According to r²SCAN, the (011) surface plane of BeSiAsP [I2₁2₁2₁] (terminated by a half layer of As, with Be beneath) has a γ_surf of 1.3 J/m^2.
According to r²SCAN, the (101) surface plane of MnHoSi [Pnma] (HoSi-terminated, with Ho beneath) has a γ_surf of 1.4 J/m^2.
At the r²SCAN level, the (1-10) surface of Ba2Cu2FeF12 [P-1] (ending in F over F) shows a γ_surf of 0.4 J/m^2.
According to r²SCAN, the (10-10) surface plane of NdCl₃O₁₂ [P6₃/m] (terminated by a half layer of O, with a half layer of O and Cl beneath) has a γ_surf of 0.2 J/m^2.
According to r²SCAN, the (110) surface plane of BeMgSe₂ [I-42d] (Se-terminated, with MgBe beneath) has a γ_surf of 0.5 J/m^2.
According to r2SCAN+rVV10, the (101) surface plane of Sn₂Se₃ [Pnma] (Sn-terminated, with a half layer of Se and Se beneath) has a γ_surf of 0.3 J/m^2.
At the r²SCAN level, the (0001) surface of NiIr2F9 [P321] (ending in half a plane of F over Ir, 3 F and Ni) shows a γ_surf of 0.7 J/m^2.
At the r²SCAN level, the (100) surface plane of V₂ZnSrO₇ [P2₁/c] (O-terminated, with O and SrZnVO₂ beneath) shows a γ_surf of 0.5 J/m^2.
According to r²SCAN, the (110) surface plane of β-NaFeO2-type MgSiN₂ (MgN-terminated, with Mg beneath) has a γ_surf of 2.6 J/m^2.
According to r²SCAN, the (10-110) surface plane of InScS₂ [R-3m] (S-terminated, with ScIn beneath) has a γ_surf of 0.3 J/m^2.
According to r²SCAN, the (110) surface of RhTaO4 [I41md] (ending in 2 O over RhTa) has a γ_surf of 1.6 J/m^2.
At the r²SCAN level, the (010) surface plane of ZnBaP₂O₇ [P-1] (ZnO₂-terminated, with O beneath) shows a γ_surf of 0.4 J/m^2.
According to r²SCAN, the (101) surface of LiUN2 [I41/amd] (ending in Li over N) has a γ_surf of 1.0 J/m^2.
At the r²SCAN level, the (100) surface plane of TaZrBa₂O₆ [Fm-3m] (terminated by a half layer of Ba₂O₂, with ZrTaO₄ beneath) shows a γ_surf of 1.4 J/m^2.
According to r²SCAN, the (101) surface of ScRh2Si2 [I4/mmm] (ending in half a plane of Sc over Rh) has a γ_surf of 2.1 J/m^2.
At the r2SCAN+U level, the (001) surface plane of Mo₂MgO₅ [Cmcm] (O-terminated, with Mo beneath) shows a γ_surf of 1.0 J/m^2.